[ωB97X-D3(BJ)] gaseous InH2⁻, singlet, anion of: indium dihydride: vibrational zero-point energy = 0.201 eV
[r²SCAN+rVV10] ZrO2 (polar orthorhombic Pca2₁) doped with Gd on 12.5% of the cation sublattice and charge-balanced by vacancies on 3.12% of O sites, (111) epitaxial film, 0% biaxial strain, alloy modeled by one Zr28Gd4O62 SQS (remark: a more distorted form of the stress-free polar phase is lower): theoretical density = 6.190 g/cm³, effective polar optical phonon frequency = 279 1/cm
[LAK on r²SCAN geometries] amorphous indium gallium zinc oxide with an atomic ratio of In:Ga:Zn = 1:1:2, metal with a share of the trapped electrons at an O vacancy (charge 0) (remark: such values missed their lab check; a learned potential made the glass; some sites include a lasting rearrangement of the glass): ⁷¹Ga nuclear quadrupole coupling constant C_Q (mean absolute value, 14 sites with Ga in that position) = 17.6 MHz, lower end of the range of unsigned ⁷¹Ga quadrupole couplings C_Q at 14 such gallium sites = 7.6 MHz, greatest absolute value of e²qQ/h (C_Q) for ⁷¹Ga among 14 such sites occupied by gallium = 29.7 MHz, site-to-site variation (1σ) in the magnitude of the ⁷¹Ga nuclear quadrupole coupling constant C_Q among 14 gallium sites = 6.6 MHz
[LAK on r²SCAN geometries] amorphous Ga-Zn oxide (Ga:Zn = 1:5), O atom (bonded to 4 Zn; 2.47 Å from the defect) at interstitial H (charge +1; as a hydroxyl; nearest metals Zn at 2.3 Å, Zn at 2.4 Å, Zn at 2.5 Å, Zn at 2.7 Å and Zn at 2.7 Å) (remark: such values missed their lab check; a learned potential made the glass; includes a lasting rearrangement of the glass): ¹⁷O quadrupolar coupling constant C_Q = -2.02 MHz
[HSE06 on r²SCAN geometries] amorphous InGaZnO4 with a low mass density of 5.53 g cm⁻³, O atom (bonded to 3 In and 1 Zn; 3.64 Å from the defect) at an O vacancy (charge 0; the missing O was bonded to 2 In and 1 Ga; nearest metals Ga at 1.8 Å, In at 1.8 Å, In at 2.7 Å, Ga at 2.9 Å and Zn at 3.3 Å) (remark: such values missed their lab check; a learned potential made the glass): ¹⁷O quadrupolar coupling constant C_Q = 2.47 MHz
[PBEsol on rescaled r²SCAN geometries] an extra O atom in amorphous Ir45Ta55, in one cell, at the most stable site, with nearby atoms Ta 2.10, Ta 2.12, Ta 2.12, Ta 2.29, Ta 2.34 Å away, without zero-point energy (remark: not checked against measurements; a learned potential made the glass): energy of solution per solute atom at the most favorable site with respect to gas-phase triplet O2 = -3.96 eV
[r²SCAN on r²SCAN+rVV10 geometries] pristine α-Al2O3(0001), surface Al atom (bonded to 3 O, and to I of the adsorbate; 0.6 Å above the adsorbate-free surface's top heavy atom; one of 2 alike) beside reacted SiH2I2 (split into SiH (on O), H (on Al) and 2 × I (on Al)), adsorbed at a surface density of 0.73 × 10¹⁴ per cm² (remark: other products may be lower): Bader atomic charge q(Al) in the electronic ground state = 2.42 e, Bader charge of Al with the core hole (hole charge included) = 2.57 e
[detailed balance with unit sticking on optB88-vdW//rev-vdW-DF2] MoOF3 on Mo(110) (remark: the same calculation in rev-vdW-DF2 missed its lab check on binding energies): log10 of the desorption rate constant in s⁻¹ at 200 °C = -25.4, log10 of the desorption rate constant in s⁻¹ at 300 °C = -17.6, log10 of the desorption rate constant in s⁻¹ at 400 °C = -12.2
[r²SCAN+rVV10] acetylacetone (enol) adsorbed on amorphous HfO2 with 6.7 F per nm², associative (non-dissociative) adsorption at 0.84 nm⁻² (remark: one small patch, and a learned potential made the glass; the surface is metastable, as it has a lower form): Bader charge on the adsorbate (net, positive for electron loss) = 0.06 e, change in vacuum level on adsorption = -1.18 eV
[PBEsol] Σ41 (338)[1-10] symmetric tilt grain boundary in bcc Ta (remark: not checked against measurements; may depend on the cell's size): work of separation per unit area = 4.80 J/m²
[r2SCAN] P42/nmc tetragonal HfO2, Ca on 6.25% of cation sites, compensating O vacancies on 3.12% of O sites, zero external stress, random alloy modelled by one Hf30Ca2O62 SQS (remark: not checked against measurements; the tetragonal cell is distorted, and is tetragonal only on average): average high-frequency dielectric constant ε∞ = 4.60
[r2SCAN] amorphous indium gallium zinc oxide with an atomic ratio of In:Ga:Zn = 3:1:2, In atom (bonded to 7 O; to 6 O without the defect; 2.64 Å from the defect) at interstitial H (charge -1; as a hydroxyl; nearest metals Ga at 2.4 Å, In at 2.6 Å, Zn at 2.7 Å, In at 2.7 Å and In at 2.9 Å) (remark: such values missed their lab check, which had only other elements; a learned potential made the glass; metals trap two of the electrons, and in HSE06 such forms are almost never as stable as charge +1; includes a lasting rearrangement of the glass; the sign means little, as η is near 1): indium-115 quadrupolar coupling C_Q = -267 MHz, EFG tensor asymmetry = 0.93
[r2SCAN] wurtzite AlN in P63mc, B on N's site (remark: the spin is unsure; this charge state isn't settled): B local moment for q = +3 (PAW sphere) = 0.26 Bohr magnetons, B local moment for q = +1 (PAW sphere) = 0.94 Bohr magnetons, B local moment for q = 0 (PAW sphere) = 0.62 Bohr magnetons, B local moment for q = -1 (PAW sphere) = 0.31 Bohr magnetons
[rev-vdW-DF2] low-cristobalite SiO2(101) (single-silanol coverage: 4.9 nm⁻²), band of the O-H stretch of hydrogen-bonded OH bonded to Si (the lower in wavenumber of 2 such; one mode per cell) at the reacting site after the step O-H* + Hf(MeCp)2Me(OMe) → O-Hf(MeCp)2(OMe)* + CH4, A_cell = 1.6 nm² (remark: the product may have lower forms): average interatomic distance in the bonds that stretch = 0.990 Å
[harmonic transition-state theory on optB88-vdW//rev-vdW-DF2] reaction Ru(C2H5)Cp(CO)2* + O* → Ru(CH3CH)Cp(CO)2* + OH* on Ru(0001) (remark: the same calculation in rev-vdW-DF2 missed its lab check on barriers): log10 of the forward rate constant in s⁻¹ at 200 °C, per site at unit coverages = 0.4, log10 of the forward rate constant in s⁻¹ at 300 °C, per site at unit coverages = 2.6, log10 of the forward rate constant in s⁻¹ at 400 °C, per site at unit coverages = 4.2, log10 of the reverse rate constant in s⁻¹ at 300 °C, per site at unit coverages = 4.0
[r²SCAN+rVV10//rev-vdW-DF2] HCHO(a) → CH2(a) + O(a) on the Cu(111) facet (remark: not checked against measurements): surface reaction energy ΔE, each adsorbate in its own cell = 0.20 eV
[LDA] wurtzite GaN with Lu on 16.7% of the cation sites, (0001) film at +3% biaxial strain, one quasi-random Ga40Lu8N48 cell, single domain (remark: not checked against measurements): stress-form piezoelectric constant (e33) = 2.00 C/m2, stress-form piezoelectric constant (e31) = -0.36 C/m2, stress-form piezoelectric constant (e15) = -0.15 C/m2, e31,f = -1.22 C/m2
[r²SCAN+rVV10] 8-formula-unit anatase TiO2 cell containing 1 Al_Ti and 1 F_O, lowest-energy ordering found, mechanically free, monoclinic Cm, ideal anatase axes chosen so that a ≤ b (remark: this method missed its lab check): soft-mode frequency along the a axis = 157 1/cm, b-axis soft-mode frequency = 196 1/cm, soft phonon frequency for polarization along c = 247 1/cm, ratio of the soft-mode dielectric strength to the ionic permittivity along a = 0.18, Δε_soft/ε_ion along b = 0.14, fractional soft-mode contribution to ε_ion along c = 0.16
[DD-PBE0 on HSE06 geometries] 4H-SiC in P6_3mc, No. 186, carbon self-interstitial (C_i), 4H polytype, charge 0, spin 1, about Cs symmetry, nucleus: C with 4 Si at 1.86 to 1.89 Å, 2.77 Å from the atom with the most spin, mean of 2 alike: ¹³C isotropic hyperfine parameter a_iso = 11.7 MHz, ¹³C anisotropic hyperfine parameter b (A∥ = a + 2b) = 1.73 MHz, Voronoi atomic spin population ρ = 0.032 electrons
[scalar-relativistic r²SCAN] single gas-phase pair of neutral Cl and Ar atoms, spin-polarized (unrestricted), lowest state found: mean-square total spin ⟨S²⟩ at a distance of 1 Å = 0.75, mean-square total spin ⟨S²⟩ at a distance of 1.1 Å = 0.75, mean-square total spin ⟨S²⟩ at a distance of 1.2 Å = 0.75, mean-square total spin ⟨S²⟩ at a distance of 1.3 Å = 0.75, mean-square total spin ⟨S²⟩ at a distance of 1.4 Å = 0.75, mean-square total spin ⟨S²⟩ at a distance of 1.5 Å = 0.75
[PBEsol on r²SCAN+rVV10 geometries] rocksalt-structured SrO/BaO superlattice with (110) interfaces, 2 and 1 cation planes in turn, stress-free, space group Immm, pseudocubic axes a ≤ b (remark: not checked against measurements): ⟨Z*aa⟩ of O = -2.55 e, average O Born charge Z* parallel to b = -2.55 e, ⟨Z*cc⟩ of O = -2.57 e
[r²SCAN+rVV10] θ-TaN(0001), with a full layer of NH in the places of the next N, reaction N-H* + HfCl4 → N-HfCl3* + HCl (first ligand exchange), lateral cell area of 0.89 nm²: new Hf-N bond length in the product = 2.08 Å
[r²SCAN+rVV10] layer-doped Pca21 HfO2 (Al cation fraction 6.25%, adjacent cation planes parallel to the ab plane filled in succession, charge compensated by vacancies on 1.56% of the O sublattice), Hf30Al2O63 supercell, zero stress: average QTAIM atomic charge of Al = 2.58 e, average QTAIM atomic charge of Hf = 2.73 e, average QTAIM atomic charge of O = -1.38 e
[ωB97M-V//ωB97X-D3(BJ)] the gas-phase ion-pair formation e⁻ + Mo(NtBu)Cl → MoCl⁻ + NtBu⁺ (rearranged) + e⁻ (remark: not checked against measurements; a ground state's spin is unsure): thermochemical reaction threshold ΔE(0 K) = 9.37 eV